Task: estimate the DFT-HSE06 result for Zr on Si's site next to interstitial O in alpha-quartz SiO2 (P3221) (in its lowest form at each charge) (remark: not checked against measurements).
Answer: relaxation volume (charge 0) 30.7 Å³, slope of the formation energy with tensile biaxial strain in the (001) plane (charge 0) -95 meV/%, slope of the formation energy with tensile strain under uniaxial stress along [100] (charge 0, minimum over orientations) -65 meV/% and slope of the formation energy with tensile strain under uniaxial stress along [100] (charge 0, maximum over orientations) -22 meV/%

Task: estimate the DFT-HSE06 result for an oxygen interstitial neighboring silicon replacing hafnium in hafnia (HfO2) (Pca21, no. 29) (charge -1, spin 1/2, about C1 symmetry, nucleus: Hf with 8 O at 2.08 to 2.36 Å, 2.13 Å from the atom with the most spin) (remark: this charge is never the stable one; the electron may be partly the host's own).
Answer: net spin on the atom (in its Voronoi cell) -0.012 electrons, net s spin on the atom (in its PAW sphere) -0.001 electrons, net p spin on the atom (in its PAW sphere) -0.001 electrons and net d spin on the atom (in its PAW sphere) -0.012 electrons